Computed values

Ga3AlP2Sb2 (R3m), (11-20) surface, 10.2 Å film
functional: hybrid DFT (HSE06)
electron affinity: 4.09 eV

(11-20)-oriented ordered Hg0.2Zn0.8Se0.2Te0.8 surface (R3m), thickness t = 8.6 Å
functional: TM
electron affinity: 3.71 eV

K2HgCl4 (C2/m), (010) surface, 6.2 Å film
functional: TASK
electron affinity: 2.76 eV

(11-20)-oriented ordered PbS0.2Te0.8 surface (R-3m), thickness t = 4.5 Å
functional: rSCAN
electron affinity: 3.48 eV

(010)-oriented BaPb4Se5 surface (Immm), thickness t = 9.3 Å
functional: DFT (r2SCAN)
electron affinity: 3.16 eV

(010)-oriented Ga3P2As surface (Cc), thickness t = 17.5 Å
functional: TASK
electron affinity: 3.61 eV

(001)-oriented CsAlSe2 surface (C2/c), thickness t = 11.1 Å
functional: DFT (r2SCAN)
electron affinity: 2.32 eV

(11-20)-oriented RbNaTlBi surface (R3m), thickness t = 5.3 Å
functional: hybrid DFT (HSE06)
electron affinity: 1.67 eV

(110)-oriented orthorhombic lead dichloride surface, thickness t = 5.4 Å
functional: DFT (LDA)
electron affinity: 3.63 eV

(010)-oriented ordered CuTe0.5Se1.5 surface (Cc), thickness t = 11.4 Å
functional: DFT (PBEsol)
electron affinity: 4.41 eV

(110)-oriented Ba4P2O surface (Cmce), thickness t = 16.2 Å
functional: HISS+SOC
electron affinity: 1.27 eV

(10-10)-oriented RbAgF2 surface (R-3m), thickness t = 11.8 Å
functional: hybrid DFT (HSE06)
electron affinity: 2.68 eV

(001)-oriented strontium selenate surface (Cmcm), thickness t = 11.3 Å
functional: TASK
electron affinity: 1.66 eV

(100)-oriented β-RbCrCl3 surface, thickness t = 12.0 Å
functional: HISS
remark: not the ground state
electron affinity: 1.55 eV

(001)-oriented Pb2PdCl6 surface (P21/c), thickness t = 12.1 Å
functional: DFT (r2SCAN)
electron affinity: 4.84 eV

(010)-oriented CaPb2Te3 surface (Immm), thickness t = 6.4 Å
functional: hybrid DFT (HSE06)
electron affinity: 2.89 eV

(001)-oriented Sr2VN3 surface (C2/c), thickness t = 18.3 Å
functional: r2SCAN+rVV10
electron affinity: 2.19 eV

(11-20)-oriented ordered Mg0.25Hg0.5Zn0.25S surface (R3m), thickness t = 8.0 Å
functional: DFT (PBEsol)
electron affinity: 4.41 eV

(010)-oriented NaMn3O6 surface (C2/m), thickness t = 12.6 Å
functional: hybrid DFT (HSE06)
electron affinity: 3.68 eV

MgPb2Se3 (P-3m1), (10-10) surface, 7.2 Å film
functional: HSE12
electron affinity: 3.50 eV

InGa5Te4S2 (Cm), two-dimensional (2D) nanosheet, N = 3 layers
functional: r2SCAN+D3(BJ)
remark: doubtful
electron affinity: 4.06 eV

(110)-oriented ordered Ga0.5Al0.5Bi surface (I-42d), thickness t = 4.5 Å
functional: MS-B86bl
electron affinity: 3.55 eV

ZnPS3, two-dimensional (2D) nanosheet
functional: HSEsol
electron affinity: 3.06 eV

(110)-oriented La2RhSn4 surface (Amm2), thickness t = 6.5 Å
functional: hybrid DFT (HSE06)
electron affinity: 3.72 eV